DFT results

Compound & Symmetry & Case & Theory & Density of states within about 0.4 eV of the Fermi level [states/eV per atom] & Energy relative to the unstrained cell [meV/atom] & Mean in-plane stress, positive in tension [GPa] \\
\hline
hexagonal LiNbS$_2$ & P$\bar{6}$m2 & -1.5% (0001) biaxial strain, out-of-plane dimension fixed & DFT (PBEsol) & 0.323 & 4.955 & -3.233 \\